mBEEF run on TlYB2O6 (R-3, rhombohedral) finished: formation enthalpy = -2.58 eV atom⁻¹
RPA@r2SCAN run on MoHfCN (P3m1, trigonal) finished: formation enthalpy = -0.44 eV atom⁻¹
r²SCAN run on Y6As5S (C2/m, monoclinic) finished: formation enthalpy = -1.95 eV atom⁻¹
r²SCAN run on ZnAl5Rh2Y6Ge4 (Amm2, orthorhombic) finished: formation enthalpy = -0.96 eV atom⁻¹